Calculated properties

crystal; symmetry; functional; lattice parameter a [Å]; mass per unit volume [g/cc]; average nearest-neighbour interatomic distance [Å]; smallest first-neighbour distance of rubidium [Å]; maximum distance from Rb to its first-shell neighbors [Å]
BiCl6K2Rb; Fm-3m, No. 225; PBEsol; 11.39; 2.634; 2.981; 3.016; 3.016